Computed values

Within r2SCAN meta-GGA, Li4EuN2 (I4_1/amd, no. 141) is found to have a Eu magnetic moment of 6.58 μB and a N magnetic moment of -0.07 μB.
Ti10Ge3As3 (P-62m, no. 189) was studied in r2SCAN meta-GGA, where its average atomic basin volume of titanium from Bader analysis equals 11.8 Å^3, its average atomic basin volume of germanium from Bader analysis equals 22.6 Å^3 and its average atomic basin volume of arsenic from Bader analysis equals 22.8 Å^3.